We ran r²SCAN on LaMo2SbO9 (C2/c, no. 15) and found that its shear modulus G is 20.3 GPa, its Young's modulus E is 52.5 GPa, its ν is 0.29, its density is 4.45 g/cm^3, its bulk modulus B is 41.2 GPa and its universal anisotropy factor AU is 0.61.
When Y6CoTe2 (Amm2, no. 38) is calculated with r2SCAN+rVV10, the shear modulus G is 35.1 GPa, the Young's modulus E is 87.9 GPa, the ν is 0.25, the density is 5.89 g/cm^3, the bulk modulus B is 59.3 GPa and the universal anisotropy factor AU is 0.60.
We ran r2SCAN+rVV10 on C8H13NO3S (P2_1, no. 4) and found that its shear modulus G is 8.2 GPa, its Young's modulus E is 20.5 GPa, its ν is 0.25, its density is 1.58 g/cm^3, its bulk modulus B is 13.7 GPa and its universal anisotropy factor AU is 1.4.
We ran r2SCAN+rVV10 on AgCd2AlTe4 (I-42m, no. 121) and found that its shear modulus G is 15.0 GPa, its Young's modulus E is 40.6 GPa, its ν is 0.35, its density is 5.58 g/cm^3, its bulk modulus B is 45.8 GPa and its universal anisotropy factor AU is 0.88.
As measured, V3O5 (P2/c) has a density of 4.73 g/cm³. As measured, V3O5 (phase not stated) has a bulk modulus of 269 GPa (single crystal, isothermal, linear P-V fit to 5.5 GPa, static compression). We ran r2SCAN+U on V3O5 (P-1, no. 2) and found that its shear modulus G is 92.1 GPa, its Young's modulus E is 241 GPa, its ν is 0.31, its density is 4.69 g/cm^3, its bulk modulus B is 211 GPa and its universal anisotropy factor AU is 0.24.
We ran r²SCAN on MgTiCuIn (P4mm) and found that its shear modulus G is 45.4 GPa, its Young's modulus E is 115 GPa, its ν is 0.27, its density is 5.90 g/cm^3, its bulk modulus B is 81.6 GPa and its universal anisotropy factor AU is 0.43.
We ran r²SCAN on Mn2CoRu (P4/mmm, no. 123) and found that its shear modulus G is 108 GPa, its Young's modulus E is 274 GPa, its ν is 0.27, its density is 8.94 g/cm^3, its bulk modulus B is 194 GPa and its universal anisotropy factor AU is 0.61.
When HfCo2Ga5 (I4/mmm) is calculated with r²SCAN, the shear modulus G is 77.6 GPa, the Young's modulus E is 195 GPa, the ν is 0.25, the density is 9.42 g/cm^3, the bulk modulus B is 132 GPa and the universal anisotropy factor AU is 0.11.
When Sc2Rh2O7 (Fd-3m) is calculated with r²SCAN, the shear modulus G is 96.7 GPa, the Young's modulus E is 253 GPa, the ν is 0.31, the density is 5.75 g/cm^3, the bulk modulus B is 222 GPa and the universal anisotropy factor AU is 0.18.
We ran r2SCAN+rVV10 on BaCuScTe2S (Cmcm, no. 63) and found that its shear modulus G is 32.7 GPa, its Young's modulus E is 81.7 GPa, its ν is 0.25, its density is 5.68 g/cm^3, its bulk modulus B is 53.4 GPa and its universal anisotropy factor AU is 0.19.
When ZrTaC2 (P4/mmm, no. 123) is calculated with r²SCAN, the shear modulus G is 209 GPa, the Young's modulus E is 504 GPa, the ν is 0.20, the density is 10.3 g/cm^3, the bulk modulus B is 283 GPa and the universal anisotropy factor AU is 0.07.
We ran r2SCAN+U on Cs2CoSiO4 (Cmc2_1, no. 36) and found that its shear modulus G is 13.9 GPa, its Young's modulus E is 37.2 GPa, its ν is 0.34, its density is 4.66 g/cm^3, its bulk modulus B is 37.7 GPa and its universal anisotropy factor AU is 1.7.
When CaMgPb (Pnma, no. 62) is calculated with r²SCAN, the shear modulus G is 31.4 GPa, the Young's modulus E is 75.0 GPa, the ν is 0.19, the density is 5.42 g/cm^3, the bulk modulus B is 40.6 GPa and the universal anisotropy factor AU is 0.08.
When AlVF6 (R-3, no. 148) is calculated with r2SCAN+U, the shear modulus G is 49.8 GPa, the Young's modulus E is 103 GPa, the ν is 0.03, the density is 3.43 g/cm^3, the bulk modulus B is 30.4 GPa and the universal anisotropy factor AU is 3.0.
When Y3Pd2Ag3 (P-62m) is calculated with r²SCAN, the shear modulus G is 30.0 GPa, the Young's modulus E is 80.1 GPa, the ν is 0.34, the density is 7.66 g/cm^3, the bulk modulus B is 81.5 GPa and the universal anisotropy factor AU is 0.13.
We ran r²SCAN on HoNi4As2 (P4_2/mnm, no. 136) and found that its shear modulus G is 69.8 GPa, its Young's modulus E is 183 GPa, its ν is 0.31, its density is 9.49 g/cm^3, its bulk modulus B is 163 GPa and its universal anisotropy factor AU is 0.20.